TiNb2 (I4/mmm, tetragonal), zirconium at the titanium position (Zr_Ti), 1 in 9
functional: HSE06
remark: doubtful: the cell isn't fully relaxed
substitution energy: -0.2 eV

CsRbAuP (cesium rubidium gold phosphide) (P2₁/m, #11), potassium incorporated on the rubidium sublattice, site fraction 1/8
functional: rMS-RPBEl
remark: doubtful: it includes the strain energy of another functional's geometry
substitution energy: 0.0 eV

Sr2Co2O5 (Cm), Mn substituting for Co (site 1 of 2), 1 in 8
functional: HSE06
remark: doubtful: it includes the strain energy of another functional's geometry
substitution energy: -1.9 eV

Sc2InAl3N6 (Pmm2, orthorhombic), cadmium at the aluminum position (Cd_Al) (site 3 of 3), 1 in 12
functional: r²SCAN+rVV10
remark: doubtful: it includes the strain energy of another functional's geometry
substitution energy: 5.6 eV